DFT results

At the r2SCAN+rVV10 level, Ru(0001) on MgGa2O4(001) (spinel structure) shows an interfacial separation of 2.21 angstrom.
According to r2SCAN+rVV10, an YNbO₄(22-1) (C2/c)/Si(111) (Fd-3m) junction has a shortest distance across the interface of 1.70 angstrom.
According to r²SCAN, the HfO₂–crystalline W₃TiN₄ interface, with 4.5 interfacial O atoms per nm² (remark: a learned potential made the glass) has a work function of the metal surface exposed by separating the interface of 5.916 eV.
According to r2SCAN+rVV10, a two-layer Cd(OH)₂ slab has a work of adhesion of 0.565 J m⁻², a shear stiffness Ks of 47.6 GPa/nm and an interlayer gap between outermost atomic planes of 0.441 angstrom.
According to r2SCAN with hybrid band edges, the GaN–Y₀.₈Ti₀.₂O₁.₆ interface (remark: a learned potential made the glass) has a VBO (barrier for holes) of 1.162 eV.
At the r2SCAN+rVV10 level, a DyH₂(111) (Fm-3m)/Ge(111) (Fd-3m) junction shows a shortest distance across the interface of 2.68 angstrom and an interface dipole barrier of -1.67 eV.
At the r2SCAN+rVV10 with HSE06 band edges level, Si₂N₂O(110) (Cmc2₁)/SrMg₂N₂(10-11) (P-3m1) shows a valence-band offset (Si₂N₂O minus SrMg₂N₂) of -0.84 eV and a conduction-band offset (Si₂N₂O minus SrMg₂N₂) of 2.87 eV.
According to a dielectric-dependent hybrid + spin-orbit coupling, the LaSc₀.₇₅In₀.₂₅O₃–PbHfO₃ heterointerface on NdScO₃(001) (remark: this method failed a lab check: barrier for electrons) has a conduction-band offset (PbHfO₃ minus LaSc₀.₇₅In₀.₂₅O₃) of -2.729 eV.
According to a dielectric-dependent hybrid + spin-orbit coupling, BiScO3/SrSnO3 on BiScO3(001) (remark: this method failed a lab check: barrier for electrons) has a conduction-band offset (SrSnO₃ minus BiScO₃) of -0.528 eV.
At the r2SCAN+rVV10 level, a HfO₂(110) (Fm-3m) (distorted by relaxation)/Al(110) (Fm-3m) junction (remark: this method missed its lab check) shows a bulk static dielectric constant of the film material along the film normal of 31.9 and a bulk ε∞ of the film material along the surface normal of 4.93.
At the r2SCAN with HSE06 band edges level, the HfSiO₄–crystalline NbTa interface, with 4.5 interfacial O atoms per nm² (remark: a learned potential made the glass; doubtful) shows a Schottky barrier Φp of 4.402 eV.
According to HSE06 + spin-orbit coupling, the AlAs₀.₁₂₅P₀.₈₇₅–Al₀.₆₈₇₅Ga₀.₃₁₂₅P heterointerface on GaP(110) has a conduction-band offset (Al₀.₆₈₇₅Ga₀.₃₁₂₅P minus AlAs₀.₁₂₅P₀.₈₇₅) of 0.196 eV, a valence-band offset (AlAs₀.₁₂₅P₀.₈₇₅ minus Al₀.₆₈₇₅Ga₀.₃₁₂₅P) of -0.051 eV, a theoretical Eg(AlAs₀.₁₂₅P₀.₈₇₅) of 2.050 eV and a theoretical Eg(Al₀.₆₈₇₅Ga₀.₃₁₂₅P) of 2.195 eV.
According to dielectric-dependent PBE0, the InGaAs₂–Hf₀.₇Nb₀.₃O₁.₈₄N₀.₂ interface (remark: a learned potential made the glass; this method failed its lab check) has a theoretical band gap of the dielectric of 4.744 eV.
According to r2SCAN+rVV10 with HSE06 band edges, V₂GaC(10-10) (P6₃/mmc) on SrSe(100) (Fm-3m) (remark: this method failed a lab check: a barrier's change between two metals on one substrate) has a Schottky barrier Φn of 0.95 eV and a Schottky barrier Φp of 1.99 eV.
At the r2SCAN+rVV10 level, Fm-3m CaF2(111) on Fm-3m Ni(111) (remark: this method missed its lab check) shows a bulk static dielectric constant of the film material along the film normal of 7.05 and a bulk ε∞ of the film material along the surface normal of 2.20.
According to r2SCAN+rVV10, an Ir(111)/polar orthorhombic hafnia-structured ZrO₂(100) stack (remark: this method failed a lab check: a work of adhesion's change between two substrates) has an interfacial work of separation of 1.68 J m⁻², an effective work of adhesion min(W_sep, 2γ_metal) of 1.68 J m⁻² and a wetting angle of 115 deg.
At the r2SCAN+rVV10 level, a Fe₃Si(110) (Fm-3m)/Tb₂O₂Te(103) (I4/mmm) junction (remark: this method failed a lab check: work of separation) shows an interfacial work of separation of 1.52 J m⁻².
According to r2SCAN with hybrid band edges, the GaN–Nb₀.₆Ga₀.₄O₂.₁ interface (remark: a learned potential made the glass; this method failed a lab check: barrier for electrons) has a CBO (barrier for electrons) of 0.848 eV.
At the r2SCAN with hybrid band edges level, the GaN–Dy₂Si₂O₇ interface (remark: a learned potential made the glass; this method failed a lab check: barrier for electrons; 4f levels left out) shows a CBO (barrier for electrons) of 2.945 eV.
According to r2SCAN with hybrid band edges, amorphous Y0.9Al0.1O1.5 on 4H-SiC (remark: a learned potential made the glass; this method failed a lab check: barrier for electrons) has a CBO (barrier for electrons) of 0.306 eV.
At the r2SCAN+rVV10 level, the single-layer GaS/IrTe₂ interface shows an ideal work of separation (unrelaxed) of 0.253 J m⁻², an interfacial spacing of 3.457 angstrom, a contact work function of 5.114 eV and a VL shift on addition of the two-dimensional layer of -0.329 eV.
At the r2SCAN+rVV10 level, Pm-3m TmMg(100) on Pm-3n Nb3Ge(100) shows an interfacial work of separation of 3.30 J m⁻², a shortest distance across the interface of 2.89 angstrom and a Φ(TmMg) − Φ(Nb₃Ge) of -0.53 eV.
At the r2SCAN with HSE06 band edges level, the 3C-SiC(001)/Hf₂Pd interface (remark: this method failed its lab check) shows a Schottky barrier Φn of 0.22 eV and a Schottky barrier Φp of 2.01 eV.
At the r2SCAN+rVV10 level, a Ni₅Ge₃(100) (C2)/MgF₂(110) (P4₂/mnm) junction shows a shortest distance across the interface of 2.08 angstrom and an interface dipole barrier of 0.36 eV.
At the r2SCAN+rVV10 level, a MgAu(110) (Pm-3m)/AlF₃(01-12) (R-3c) junction shows a shortest distance across the interface of 1.92 angstrom and an interface dipole barrier of -1.72 eV.
At the r2SCAN+rVV10 level, Fm-3m GeTe(110) on F-43m BN(110) shows an interfacial work of separation of 0.30 J m⁻², a shortest distance across the interface of 3.35 angstrom and an interface dipole barrier of 0.04 eV.
According to HSE, F as an interstitial at the interface of TiSi(010) on Si(110) (1.59×10¹⁴ per cm²) (remark: another sort of site lies lower; an idealized interface; the same calculation in r2SCAN failed its lab check) has a ΦBn of 0.52 eV and a Schottky barrier height for holes of 0.63 eV.
At the r2SCAN+rVV10 level, Pm-3n V3Sn(111) on P63/mmc Dy(0001) shows an interfacial work of separation of 3.16 J m⁻², a shortest distance across the interface of 2.91 angstrom and a Φ(V₃Sn) − Φ(Dy) of 0.67 eV.
According to r2SCAN+rVV10 with HSE06 band edges, the single-layer MoTe₂/ZrN(100) interface (remark: this method failed a lab check: a barrier's change between two contacts, against spectra) has a Schottky barrier Φn of 0.467 eV and a Schottky barrier Φp of 0.909 eV.
According to r2SCAN+rVV10, a Ba₂Nb₅O₉(001) (P4/mmm)/NiAs(10-10) (P6₃/mmc) junction has an interfacial work of separation of 1.30 J m⁻², a shortest distance across the interface of 3.20 angstrom and a Φ(Ba₂Nb₅O₉) − Φ(NiAs) of -3.36 eV.
At the HSE level, Cu interstitial at the 4H-SiC(0001)/SiO₂ interface (1.74×10¹⁴/cm²) (remark: energies inside the oxide are probably several eV too high; an idealized interface; this method failed its lab check) shows an interstitial impurity energy in bulk 4H-SiC relative to the main interface site of 3.27 eV, a ΔE (interface interstitial minus main interface site) of 0.00 eV and an energy of an interstitial in SiO₂ away from the interface, relative to the main interface site of 0.04 eV.
According to r2SCAN+rVV10 with HSE06 band edges, Ga₂O₃(100) (C2/m)/MgF₂(100) (P4₂/mnm) has a valence-band offset (Ga₂O₃ minus MgF₂) of 2.40 eV and a conduction-band offset (Ga₂O₃ minus MgF₂) of -3.06 eV.